Computed values

monoclinic Ga2O3, substitutional Si on the O site, 3-coordinated O site (two tetrahedral Ga neighbors), q = 0, off-centre Si, 1e20 cm^-3, T = 300 K, relaxation-time approximation by HSE06 (partly with r2SCAN force constants) + T-matrix and Boltzmann transport (remark: the same calculation in r2SCAN missed its lab check) -> phonon frequency at 50% thermal conductivity accumulation 2.0 THz, mean free path below which phonons carry 50% of the heat 84 nm
zinc-blende ZnSe, substitutional Ge on the Zn site, q = +2, defect density 1×10²⁰ cm⁻³, RTA at 300 K, without phonon-carrier scattering by r2SCAN + T-matrix and Boltzmann transport (remark: this method missed its lab check on dopants that give free carriers; the defect's scattering is probably a little low; the change in the bonds probably reaches beyond the atoms calculated) -> phonon frequency at 50% thermal conductivity accumulation 1.3 THz, mean free path below which phonons carry 50% of the heat 150 nm
4H-SiC, Ni at an interstitial site, 4H polytype, charge +1, 1 unpaired electron(s), no free-carrier scattering, 1×10²⁰ defects/cm³, 300 K, RTA by HSE06 (partly with r2SCAN force constants) + T-matrix and Boltzmann transport (remark: the same calculation in r2SCAN missed its lab check on dopants that give free carriers; the defect's scattering is probably a little low; leaves out scattering by the defect's spin or reorientation; rough, as its electronic state depends on the k-points) -> phonon frequency at 50% thermal conductivity accumulation 2.4 THz, mean free path below which phonons carry 50% of the heat 1800 nm
alpha-Ge, Ir substitutional, q = -1, defect density 1×10²⁰ cm⁻³, RTA at 300 K, without phonon-carrier scattering by HSE06 (partly with r2SCAN force constants) + T-matrix and Boltzmann transport (remark: the same calculation in r2SCAN missed its lab check on dopants that give free carriers; rough, as its electronic state depends on the k-points; rough, as an atom is too loosely held to be harmonic; the force constants are rough) -> phonon frequency at 50% thermal conductivity accumulation 2.8 THz, mean free path below which phonons carry 50% of the heat 47 nm
wurtzite AlN [P63mc], interstitial Mg, neutral, 1e20 defects/cm³, 300 K, relaxation-time approximation by r2SCAN + T-matrix and Boltzmann transport (remark: this method missed its lab check) -> phonon frequency at 50% thermal conductivity accumulation 2.6 THz, mean free path below which phonons carry 50% of the heat 940 nm
GaInZnO4 [R3m], substitutional K on the In site, ordered host, 1×10²⁰ defects per cm³ in charge state -2, at 300 K, within the RTA, excluding free-carrier scattering by PBEsol (partly with r2SCAN force constants) + T-matrix and Boltzmann transport (remark: the same calculation in r2SCAN missed its lab check on dopants that give free carriers; the defect's scattering is probably a little low; the real, disordered material conducts heat much less well) -> phonon frequency at 50% thermal conductivity accumulation 1.6 THz, mean free path below which phonons carry 50% of the heat 180 nm
rock-salt MgO, substitutional Hf on the Mg site, 1 × 10²⁰ cm⁻³ defects in the +1 charge state, 1 unpaired electron each, at 300 K in the relaxation time approximation, excluding scattering by free carriers by HSE06 (partly with r2SCAN force constants) + T-matrix and Boltzmann transport (remark: the same calculation in r2SCAN missed its lab check on dopants that give free carriers; the defect's scattering is probably a little low; leaves out scattering by the defect's spin or reorientation) -> phonon frequency at 50% thermal conductivity accumulation 6.8 THz, mean free path below which phonons carry 50% of the heat 17 nm
β-Si3N4 [P63/m], interstitial Zn, neutral, 1e20 defects/cm³, 300 K, relaxation-time approximation by r2SCAN + T-matrix and Boltzmann transport (remark: this method missed its lab check; this method makes the pure crystal's conductivity far too high; rough, as an atom is too loosely held to be harmonic) -> phonon frequency at 50% thermal conductivity accumulation 4.1 THz, mean free path below which phonons carry 50% of the heat 220 nm
AlSb [F-43m], Si on Al's site, charge -1, Si relaxed off the site, like an interstitial beside a vacancy, no free-carrier scattering, 1e20 defects/cm³, 300 K, relaxation-time approximation by PBEsol (partly with r2SCAN force constants) + T-matrix and Boltzmann transport (remark: the same calculation in r2SCAN missed its lab check on dopants that give free carriers; the defect's scattering is probably a little low; from a small supercell, whose images affect the defect strongly) -> phonon frequency at 50% thermal conductivity accumulation 0.80 THz, mean free path below which phonons carry 50% of the heat 620 nm